Task: estimate the r2SCAN+rVV10 result for (bis(trimethylsilyl)amido)diethylindium adsorbed on bare Cu(111) (coverage 0.67 per nm², intact).
Answer: shortest bond from adsorbate In to surface Cu 2.72 angstrom, shortest bond from adsorbate N to surface Cu 2.12 angstrom, largest In-N bond length change upon adsorption 0.208 angstrom, largest Si-N bond length change upon adsorption 0.063 angstrom and largest In-C bond length change upon adsorption 0.060 angstrom